Computed values

* LaRu3Si2 [P6/mmm]: r2SCAN shear modulus G 109 GPa, modulus of elasticity 272 GPa
* Cs2Lu4MgTe8 [Pmma]: HSE06 theoretical minimum vertical gap between the valence and conduction bands 1.68 eV, theoretical electronic band gap E$_{g}$ with SOC included 1.37 eV